* wurtzite GaN doped with 25% La on the cation sites, stress-free, one quasi-random Ga36La12N48 cell, uniform polarization reversal through the layered hexagonal structure: LDA (remark: the same calculation in r2SCAN+rVV10 missed its lab check; real films switch at far lower fields) Ec,int from the path's maximum slope, forward direction 34.5 MV/cm, ideal coercive field from the steepest point of the switching energy profile, backward 33.6 MV/cm
* polar Pca2₁ phase of ZrO2 with 6.25 cat.% Y and 6.25 cat.% Ta, stress-free, one quasi-random Zr28Y2Ta2O64 cell, uniform polarization reversal with the polar and spacer layers swapping roles: r2SCAN (remark: the same calculation in r2SCAN+rVV10 missed its lab check; another path to the same state is lower; real films switch at far lower fields) Ec,int from the path's maximum slope, forward direction 10.2 MV/cm, ideal coercive field from the steepest point of the switching energy profile, backward 11.2 MV/cm
* polar orthorhombic HfO2 (space group Pca2_1) with 12.5% of the cations replaced by Ta and 6.25% of the anions replaced by N, stress-free, one quasi-random Hf28Ta4O60N4 cell, uniform polarization reversal through the tetragonal structure: PBEsol (remark: the same calculation in r2SCAN+rVV10 missed its lab check; the tetragonal structure is distorted; real films switch at far lower fields) Ec,int from the path's maximum slope, forward direction 16.1 MV/cm, ideal coercive field from the steepest point of the switching energy profile, backward 17.3 MV/cm
* wurtzite GaN doped with 8.33% La on the cation sites, stress-free, one quasi-random Ga44La4N48 cell, uniform polarization reversal through the layered hexagonal structure: PBEsol (remark: the same calculation in r2SCAN+rVV10 missed its lab check; real films switch at far lower fields) Ec,int from the path's maximum slope, forward direction 34.9 MV/cm, ideal coercive field from the steepest point of the switching energy profile, backward 34.9 MV/cm
* Ga-substituted polar orthorhombic Hf0.5Zr0.5O2 with Ga on 6.25% of cation sites and 1.56% of the O sites vacant to compensate it, (111) film at -1% biaxial strain, one quasi-random Hf15Zr15Ga2O63 cell, uniform polarization reversal with oxygen crossing the cation planes, through Pbcm: PBEsol (remark: the same calculation in r2SCAN+rVV10 missed its lab check; real films switch at far lower fields) Ec,int from the path's maximum slope, forward direction 16.1 MV/cm, ideal coercive field from the steepest point of the switching energy profile, backward 14.7 MV/cm
* Hf0.5Zr0.5O2 in the polar orthorhombic Pca2_1 phase, (111) film at -1% biaxial strain, one quasi-random Hf16Zr16O64 cell, uniform polarization reversal with oxygen crossing the cation planes, through Pbcm: r2SCAN (remark: the same calculation in r2SCAN+rVV10 missed its lab check; real films switch at far lower fields) Ec,int from the path's maximum slope, forward direction 16.2 MV/cm, ideal coercive field from the steepest point of the switching energy profile, backward 16.3 MV/cm
* polar orthorhombic Hf0.5Zr0.5O2 (space group Pca2_1) with 3.12% of the cations replaced by Ga and 1.56% of the anions replaced by F, stress-free, one quasi-random Zr16Hf15GaO63F cell, uniform polarization reversal through the tetragonal structure: PBEsol (remark: the same calculation in r2SCAN+rVV10 missed its lab check; real films switch at far lower fields) Ec,int from the path's maximum slope, forward direction 12.7 MV/cm, ideal coercive field from the steepest point of the switching energy profile, backward 10.7 MV/cm
* wurtzite AlN doped with 16.7% Sc on the cation sites, (0001) film at +1% biaxial strain, one quasi-random Al40Sc8N48 cell, uniform polarization reversal through the layered hexagonal structure: LDA (remark: the same calculation in r2SCAN+rVV10 missed its lab check; real films switch at far lower fields) Ec,int from the path's maximum slope, forward direction 23.1 MV/cm, ideal coercive field from the steepest point of the switching energy profile, backward 23.1 MV/cm
* wurtzite AlN doped with 33.3% Lu on the cation sites, stress-free, one quasi-random Al32Lu16N48 cell, uniform polarization reversal through the layered hexagonal structure: PBEsol (remark: the same calculation in r2SCAN+rVV10 missed its lab check; real films switch at far lower fields) Ec,int from the path's maximum slope, forward direction 15.7 MV/cm, ideal coercive field from the steepest point of the switching energy profile, backward 15.7 MV/cm
* wurtzite GaN with Y on 8.33% of the cation sites, stress-free, one quasi-random Ga44Y4N48 cell, uniform polarization reversal through the layered hexagonal structure: r2SCAN (remark: the same calculation in r2SCAN+rVV10 missed its lab check; real films switch at far lower fields) Ec,int from the path's maximum slope, forward direction 35.3 MV/cm, ideal coercive field from the steepest point of the switching energy profile, backward 35.1 MV/cm
* In-substituted polar orthorhombic HfO2 with In on 6.25% of cation sites and 1.56% of the O sites vacant to compensate it, stress-free, one quasi-random Hf30In2O63 cell, uniform polarization reversal with oxygen crossing the cation planes, through Pbcm: PBEsol (remark: the same calculation in r2SCAN+rVV10 missed its lab check; real films switch at far lower fields) Ec,int from the path's maximum slope, forward direction 20.4 MV/cm, ideal coercive field from the steepest point of the switching energy profile, backward 18.3 MV/cm
* wurtzite AlN doped with 16.7% La on the cation sites, (0001) film at -1% biaxial strain, one quasi-random Al40La8N48 cell, uniform polarization reversal through the layered hexagonal structure: r2SCAN+rVV10 (remark: this method missed its lab check; real films switch at far lower fields) Ec,int from the path's maximum slope, forward direction 47.2 MV/cm, ideal coercive field from the steepest point of the switching energy profile, backward 46.7 MV/cm
* wurtzite GaN doped with 8.33% B on the cation sites, (0001) film at +2% biaxial strain, one quasi-random Ga44B4N48 cell, uniform polarization reversal through the layered hexagonal structure: r2SCAN (remark: the same calculation in r2SCAN+rVV10 missed its lab check; real films switch at far lower fields) Ec,int from the path's maximum slope, forward direction 35.8 MV/cm, ideal coercive field from the steepest point of the switching energy profile, backward 35.8 MV/cm
* polar orthorhombic (Pca21) ZrO2 with Ga on 6.25% of the cation sites and compensating vacancies on 1.56% of the O sites, stress-free, one quasi-random Zr30Ga2O63 cell, uniform polarization reversal with oxygen crossing the cation planes, through Pbcm: LDA (remark: the same calculation in r2SCAN+rVV10 missed its lab check; real films switch at far lower fields) Ec,int from the path's maximum slope, forward direction 15.4 MV/cm, ideal coercive field from the steepest point of the switching energy profile, backward 13.7 MV/cm
* wurtzite GaN with Mg on 4.17% of the cation sites and Ti on 4.17% of the cation sites, stress-free, one quasi-random Ga44Mg2Ti2N48 cell, uniform polarization reversal through the layered hexagonal structure: LDA (remark: the same calculation in r2SCAN+rVV10 missed its lab check; real films switch at far lower fields) Ec,int from the path's maximum slope, forward direction 37.5 MV/cm, ideal coercive field from the steepest point of the switching energy profile, backward 36.9 MV/cm
* wurtzite ZnO doped with 66.7% Mg on the cation sites, (0001) film at -1% biaxial strain, one quasi-random Mg32Zn16O48 cell, uniform polarization reversal through the layered hexagonal structure: PBEsol (remark: the same calculation in r2SCAN+rVV10 missed its lab check; real films switch at far lower fields) Ec,int from the path's maximum slope, forward direction 24.8 MV/cm, ideal coercive field from the steepest point of the switching energy profile, backward 24.9 MV/cm